DFT results

In₆AlPAs₆ [Cm], (010) biaxial strain, ε = -1% | r2SCAN meta-GGA | length of lattice vector a: 13.96 Å | unit-cell edge length b: 4.278 Å | c-axis lattice parameter: 12.63 Å | volumetric mass density: 5.293 g/cm^3 | mean NN distance: 2.561 Å | shortest As–X distance (X in the first shell): 2.450 Å